Calculated properties

formula, case, method, remark, result
free-standing (001) slab of tetragonal (P42/nmc) ZrO2 with 7 cation layers, "bare slab, Miller indices for a 3.6 × 3.6 × 5.2 Å cell", one-shot HSE06 on r²SCAN+rVV10 orbitals and geometries, not checked against measurements; the k-mesh can miss a band edge, "electron affinity (from the bulk band edge, mean of both faces) 3.05 eV"
amorphous In-Ga-Zn-O (In:Ga:Zn = 2:3:1), "O atom (neighbours Ga at 1.84 Å (which has 5 O), Zn at 2.00 Å (5 O), In at 2.20 Å (5 O), In at 2.20 Å (6 O); 2.96 Å from the defect) at an O vacancy (charge +1; the missing O was bonded to 2 In and 2 Ga; nearest metals In at 2.0 Å, In at 2.4 Å, Ga at 2.4 Å, Ga at 2.7 Å and Zn at 3.1 Å)", r2SCAN, not checked against measurements; a learned potential made the glass; it may ionize in a larger cell; this form is never the stable one in HSE06, isotropic ¹⁷O hyperfine coupling -52.2 MHz; principal ¹⁷O hyperfine value (smallest in size) -45.2 MHz; principal ¹⁷O hyperfine value (middle in size) -45.4 MHz; principal ¹⁷O hyperfine value (largest in size) -65.9 MHz